At the RPBE level, the (001) surface of GdCd2Sn (P4/mmm) shows a DFT-RPBE COOH adsorption energy of -1.03 eV, a DFT-RPBE HCOO adsorption energy of -2.81 eV and a RPBE adsorption energy difference (COOH minus HCOO) of 1.780 eV.